{"compound": "LiCu3", "space_group": "#59", "method": "r²SCAN", "magnetic moment [μ_B/atom]": 0.00}
{"compound": "Ti28Au12Si2C21", "space_group": "#1", "method": "r²SCAN", "magnetic moment [μ_B/atom]": 0.00}
{"compound": "β-magnesium molybdate", "method": "HSE", "magnetic moment [μ_B/atom]": 0.00}
{"compound": "Ba3RuO5", "space_group": "#123", "method": "r²SCAN", "remark": "the magnetic order is undecided", "magnetic moment [μ_B/atom]": 0.22}
{"compound": "CsScTe3", "space_group": "#63", "method": "r2SCAN+rVV10", "magnetic moment [μ_B/atom]": 0.00}
{"compound": "Sr3Ca3CuNi4O15", "space_group": "C2", "method": "r²SCAN", "magnetic moment [μ_B/atom]": 0.00}
{"compound": "Zr3InC2Bi", "space_group": "#11", "method": "r²SCAN", "magnetic moment [μ_B/atom]": 0.00}
{"compound": "Sr3Y2Ge3O12", "space_group": "Ia-3d", "method": "HSE", "magnetic moment [μ_B/atom]": 0.00}
{"compound": "MgCd2Te3", "space_group": "#36", "method": "r2SCAN+rVV10", "magnetic moment [μ_B/atom]": 0.00}
{"compound": "calcium indium sulfide", "space_group": "#166", "method": "HSE06+D3", "magnetic moment [μ_B/atom]": 0.00}
{"compound": "Ga(OH)2F", "space_group": "P21/c", "method": "vdW-DF3-opt2", "magnetic moment [μ_B/atom]": 0.00}
{"compound": "Ca20PbHgSn6As6Se18", "space_group": "P-31m", "method": "r2SCAN+rVV10", "magnetic moment [μ_B/atom]": 0.00}
{"compound": "Hg3AlAsSF4", "space_group": "#156", "method": "r2SCAN+rVV10", "magnetic moment [μ_B/atom]": 0.00}
{"compound": "Ba3ZnGa", "space_group": "#63", "method": "r2SCAN+rVV10", "magnetic moment [μ_B/atom]": 0.00}
{"compound": "Hf3HgB4Bi", "space_group": "P3m1", "method": "r²SCAN", "magnetic moment [μ_B/atom]": 0.00}
{"compound": "CaCd3S4", "space_group": "#31", "method": "r2SCAN+rVV10", "magnetic moment [μ_B/atom]": 0.00}
{"compound": "Ga4As3N", "space_group": "P-43m", "method": "r²SCAN", "magnetic moment [μ_B/atom]": 0.00}
{"compound": "KSiTe2", "space_group": "I-42m", "method": "r2SCAN+rVV10", "magnetic moment [μ_B/atom]": 0.00}
{"compound": "G-phase Zr6Pd16Si7", "method": "r²SCAN", "magnetic moment [μ_B/atom]": 0.00}
{"compound": "AgTaMo2S6", "space_group": "#63", "method": "r2SCAN+rVV10", "magnetic moment [μ_B/atom]": 0.00}
{"compound": "Na3HI2", "space_group": "#63", "method": "r²SCAN", "magnetic moment [μ_B/atom]": 0.00}
{"compound": "niobium phosphide", "space_group": "#109", "method": "r²SCAN", "magnetic moment [μ_B/atom]": 0.00}
{"compound": "HfTi3O8", "space_group": "P-1", "method": "r2SCAN+rVV10", "magnetic moment [μ_B/atom]": 0.00}
{"compound": "LiNbO3-type MgTiO3", "space_group": "R3c", "method": "GGA-PBEsol", "magnetic moment [μ_B/atom]": 0.00}